First-principles data

When rhombohedral Cs4Pt3S5 [No. 167] is calculated with DFT (r2SCAN), the modulus of elasticity in shear is 7 GPa and the Young modulus is 19 GPa. When hexagonal Ba2C12HF [No. 187] is calculated with DFT (r2SCAN), the modulus of elasticity in shear is 86 GPa and the Young modulus is 214 GPa. We ran r²SCAN+U on triclinic CaCo6O12 [No. 2] and found that its modulus of elasticity in shear is 48 GPa and its Young modulus is 120 GPa. When monoclinic Na2BiSbS4 [No. 11] is calculated with DFT (r2SCAN), the modulus of elasticity in shear is 25 GPa and the Young modulus is 61 GPa. We ran DFT (r2SCAN) on TbInF4 [Cm] and found that its modulus of elasticity in shear is 19 GPa and its Young modulus is 48 GPa. We ran DFT-PBEsol on hexagonal NbW2C3 [No. 187] and found that its modulus of elasticity in shear is 211 GPa and its Young modulus is 533 GPa. When cubic WFeSi [No. 216] is calculated with r²SCAN+rVV10, the modulus of elasticity in shear is 138 GPa and the Young modulus is 351 GPa. When triclinic CsAlSi7Te12 [No. 1] is calculated with DFT-PBEsol, the modulus of elasticity in shear is 3 GPa and the Young modulus is 7 GPa. We ran DFT (r2SCAN) on WIrGa [F-43m] and found that its modulus of elasticity in shear is 86 GPa and its Young modulus is 231 GPa. When monoclinic Pr2FeAlN4 [No. 11] is calculated with DFT (r2SCAN), the modulus of elasticity in shear is 85 GPa and the Young modulus is 218 GPa. We ran DFT (r2SCAN) on tetragonal ZnBeO2 [No. 92] and found that its modulus of elasticity in shear is 73 GPa and its Young modulus is 192 GPa. We ran DFT-PBEsol on orthorhombic TiWGe2Si2 [No. 22] and found that its modulus of elasticity in shear is 107 GPa and its Young modulus is 265 GPa. When LiTi2CO2 [P-3m1] is calculated with DFT (r2SCAN), the modulus of elasticity in shear is 117 GPa and the Young modulus is 285 GPa. We ran r²SCAN+U on tetragonal Cu2Zn3O5 [No. 119] and found that its modulus of elasticity in shear is 28 GPa and its Young modulus is 80 GPa. We ran DFT (r2SCAN) on Ba2BiCdO6 [Fm-3m] and found that its modulus of elasticity in shear is 57 GPa and its Young modulus is 145 GPa. We ran DFT (r2SCAN) on triclinic RaSiO3 [No. 2] and found that its modulus of elasticity in shear is 21 GPa and its Young modulus is 58 GPa. When monoclinic Cs2In2TeS3 [No. 15] is calculated with r²SCAN+rVV10, the modulus of elasticity in shear is 8 GPa and the Young modulus is 20 GPa. We ran DFT (r2SCAN) on monoclinic SrTa4O8 [No. 8] and found that its modulus of elasticity in shear is 113 GPa and its Young modulus is 282 GPa. When orthorhombic MnPtGe [No. 62] is calculated with DFT (r2SCAN), the modulus of elasticity in shear is 36 GPa and the Young modulus is 99 GPa. We ran DFT (r2SCAN) on trigonal CaIr2P2 [No. 154] and found that its modulus of elasticity in shear is 55 GPa and its Young modulus is 146 GPa. We ran DFT (r2SCAN) on rhombohedral Sc6TeO12 [No. 148] and found that its modulus of elasticity in shear is 35.8 GPa and its Young modulus is 97.2 GPa. We ran r²SCAN+rVV10 on monoclinic NaCaIn4N4 [No. 10] and found that its modulus of elasticity in shear is 46 GPa and its Young modulus is 119 GPa. When cubic hafnium molybdate [No. 198] is calculated with r²SCAN+rVV10, the modulus of elasticity in shear is 31 GPa and the Young modulus is 85 GPa. When rhombohedral Cu6HfTaTe7I [No. 160] is calculated with r²SCAN+rVV10, the modulus of elasticity in shear is 23 GPa and the Young modulus is 56 GPa.